Computed values

When the reactant complex of the gas-phase oxidative addition Ru(dmbd)(CO)2 + HBr → RuH(dmbd)Br(CO)2 (singlet; dmbd: 2,3-dimethylbutadiene) is calculated with ωB97X-D3(BJ), the r(Br–H) of the scissile bond is 1.43 Å, the bromine-hydrogen bond order from Mayer analysis for the bond that the reaction breaks is 0.95, the Ru-Br bond distance (bond that forms during the reaction) is 2.62 Å, the MBO(Ru–Br) for the bond formed during the reaction is 0.41, the Ru-H bond distance (bond that forms during the reaction) is 3.29 Å and the MBO(Ru–H) for the bond formed during the reaction is 0.00.
When the reaction Rh(acac) + HBr → RhH(acac)Br in the gas phase (acac: acetylacetonate) is calculated with ωB97X-D3(BJ), the r(Br···H) in the product (cleaved bond) is 2.79 Å, the Mayer bond order between the formerly bonded Br and H atoms in the product is 0.03, the Rh-Br distance in the product (new bond) is 2.38 Å, the product Mayer bond order for the newly created Rh–Br bond is 0.96, the Rh-H distance in the product (new bond) is 1.49 Å and the product Mayer bond order for the newly created Rh–H bond is 0.96.